Simulation summary

According to PBEsol on HSE06 geometries, the (V_O + Sr_Zr) complex in monoclinic ZrO2 (charge -1, spin 1/2, on the O site with 3 Zr at a mean 2.09 Å, about C1 symmetry, nucleus: O with 3 Zr at 2.07 to 2.15 Å, 2.15 Å from the atom with the most spin) (remark: the sign means little, as η is near 1) has a ¹⁷O quadrupole coupling constant of 0.82 MHz.
At the binary-encounter-Bethe (BEB) theory on G0W0 levels//ωB97X-D3(BJ) level, gaseous Mo(CO)3 (name: tricarbonylmolybdenum) (remark: not checked against measurements) shows a total electron-impact ionization cross section at 10 eV of 0.928 Å², a total electron-impact ionization cross section at 12 eV of 1.88 Å², a total electron-impact ionization cross section at 15 eV of 3.19 Å², a total electron-impact ionization cross section at 20 eV of 6.45 Å², a total electron-impact ionization cross section at 30 eV of 11.0 Å² and a total electron-impact ionization cross section at 50 eV of 14.9 Å².
At the ωB97M-V/C-PCM//B3LYP-D4 with no outer waters level, the aqueous equilibrium [Sn(OH)6]²⁻ + C6H8O7 ⇌ [Sn(C6H5O7)(OH)3]²⁻ + 3 H2O (ligand, in any protonation state: citrate) (remark: not checked against measurements, and ωB97M-V/SMD's mean absolute error on binding constants is 9.3 log units) shows a log K at 25 °C of 30.4.
At the optB86b-vdW on r2SCAN geometries level, iridium diffusing by the vacancy mechanism in NbN [P-6m2] (Nb sublattice, paired with V_Nb, rich limits at the elemental references or the onset of spontaneous vacancy formation, other compounds not considered) (remark: the same calculation in r2SCAN missed its lab check; diffusion in real samples may be far faster) shows an activation energy of diffusion with equilibrium vacancies, Nb-rich of 5.73 eV and an activation energy of diffusion with equilibrium vacancies, N-rich of 3.06 eV.
According to ωB97M-V//ωB97X-D3(BJ), the gas-phase insertion RhH(CO)4 + SiCl2 → Rh(SiHCl2)(CO)4 has a transmission coefficient κ (Eckart tunneling, highest TS, 100 °C) of 1.1, a transmission coefficient κ (Eckart tunneling, highest TS, 200 °C) of 1, a transmission coefficient κ (Eckart tunneling, highest TS, 300 °C) of 1 and a transmission coefficient κ (Eckart tunneling, highest TS, 400 °C) of 1.
According to optB88-vdW//rev-vdW-DF2, the surface reaction H2O_ads → OH_ads + H_ads on Ru(0001) with 6.9 × 10¹⁴ cm⁻² of preadsorbed Cl (simulation cell of 1.02 nm² in the surface plane) (remark: not checked against measurements) has a ΔE_rxn (species adsorbed separately) of 0.67 eV.
At the HSE06 level, the Cr_Ge defect in Ge-I (neutral defect with 2 unpaired electrons) (remark: from a small supercell, whose images affect the defect strongly) shows an on-site IFC of Cr (isotropic) of 9.3 eV/Å².
According to r2SCAN+rVV10, zinc blende GaN co-doped with 6.25% Mg and 2.08% W on the cation sites (0 GPa, Ga44Mg3WN48 quasirandom supercell, single configuration) has a cell volume divided by the number of cation sites of 22.92 Å^3.
At the r²SCAN level, a Zn atom (bonded to 4 O; 3.61 Å from the defect) at interstitial H (charge -1; as a hydroxyl; nearest metals Zn at 2.5 Å, Ga at 2.5 Å, Zn at 2.5 Å, Ga at 2.7 Å and Zn at 3.0 Å) in amorphous In-Ga-Zn-O (In:Ga:Zn = 1:3:6) (remark: such values missed their lab check; a learned potential made the glass; metals trap two of the electrons, and in HSE06 such forms are almost never as stable as charge +1; includes a lasting rearrangement of the glass) shows a ⁶⁷Zn quadrupole coupling C_Q (eQV_zz/h) of -20.7 MHz and an EFG asymmetry parameter η of 0.49.
At the HSE06 level, the Ni adatom on freestanding 1L-WS2 (2H, biaxial strain ε = +4%) (remark: such sites, shapes and spins missed their lab check) shows a M_tot (spin only, q = +1) of 1 μB, a d(Ni–S) to the nearest neighbour at q = +1 of 2.27 Å, a height of the Ni atom above the outermost atomic plane (q = +1) of 1.19 Å, a Bader net charge on nickel in charge state +1 of 0.63 e, a M_tot (spin only, q = 0) of 0.0 μB and a d(Ni–S) to the nearest neighbour at q = 0 of 2.14 Å.
According to PBEsol on rescaled r2SCAN geometries, a free-standing 0.86 nm diameter [110] nanowire of Al3Ti [I4/mmm] (tI8 D0₂₂ lattice, 20 atoms per period along the axis, as Al15Ti5) (remark: not checked against measurements) has an energy per atom relative to the bulk crystal at 0 K of 0.871 eV/atom and an excess energy normalized by the nominal surface area at 0 K of 1.92 J/m².
At the r²SCAN level, cleavage through a sheet of In on Ir sites in the (111) plane of Ir [Fm-3m] (In coverage 3.91 atoms nm⁻² or 1 per 4 primitive 1×1 cells, no net cell charge, cleavage through a 2.22 Å interlayer gap) (remark: not checked against measurements) shows a Griffith work of fracture after relaxation (both fracture surfaces together) of 4.06 J/m².
At the r²SCAN level, an O atom (bonded to 3 Ga; 2.67 Å from the defect) at an O vacancy (charge +2; the missing O was bonded to 1 In, 2 Ga and 1 Zn; nearest metals Ga at 1.9 Å, Zn at 2.2 Å, In at 2.3 Å, Ga at 2.4 Å and Ga at 3.5 Å) in amorphous In-Ga-Zn-O (In:Ga:Zn = 1:4:1) (remark: not checked against measurements; a learned potential made the glass; includes a lasting rearrangement of the glass; without the cell's charged background, about 0.2 eV higher per unit of positive charge; with the core hole its sign may differ) shows an initial-state O 1s binding energy relative to the average for oxygen in the defect-free film of -0.30 eV and an initial-state chemical shift of the O 1s XPS binding energy from the same atom's defect-free value of 0.09 eV.
At the HSE06 ΔSCF on r2SCAN geometries level, the (V_S + Nb_Mo) complex in 2H-MoS2 (2H polytype, at the measured lattice, charge -1, atom: Mo with 5 S at 2.37 to 2.40 Å, 2.4 Å from the defect) (remark: such values missed their lab check, which had only other elements) shows a change in molybdenum 3d binding energy from its perfect-crystal value of -0.70 eV.
At the BEEF-vdW on rev-vdW-DF2 geometries level, an ordered monolayer of the carboxylic acid C7HF5O2 (R-COOH → RCOO* + H*, R = pentafluorophenyl, H* on a surface anion) on bare rutile TiO2(110) (3.49 molecules per nm², 2 per cell) (remark: not checked against measurements; sensitive to the slab's thickness) shows a grafting energy per molecule from the vapour onto the ungrafted surface (favourable when negative) of -1.56 eV.
According to DD-RSH-CAM, the Al_La defect in hexagonal La2O3 [P-3m1] has an Al–O nearest-neighbour bond length for charge -1 of 1.77 Å and an aluminum displacement from the lattice site in the -1 charge state of 0.87 Å.